Relaxed structures from a DFT study of the gas-phase ligand exchange TiH3I + BH3 → TiH4 + BH2I

They can include metastable forms and fragments. Learned potentials proposed many of the starting structures.

The reactants' complex (1 B, 6 H, 1 I and 1 Ti atoms, singlet), relaxed in ωB97X-D3(BJ):
9
pbc="F F F"
Ti -0.101 -0.572 0.615
H -0.814 -1.902 -0.097
H -0.673 1.16 0.039
H -1.24 0.062 1.659
I 1.737 -1.481 2.078
B 0.091 0.843 -0.921
H 1.156 0.539 -0.322
H 0.202 1.645 -1.792
H -0.358 -0.294 -1.259

An intermediate (1 B, 6 H, 1 I and 1 Ti atoms, singlet), relaxed in ωB97X-D3(BJ):
9
pbc="F F F"
Ti -0.883 -0.26 -0.256
H -1.505 -1.78 -0.626
H -1.273 0.57 -1.67
H -1.928 0.188 0.987
I 1.411 -1.724 0.101
B 1.149 0.507 0.357
H 2.136 1.079 0.684
H 0.685 0.849 -0.751
H 0.208 0.571 1.175
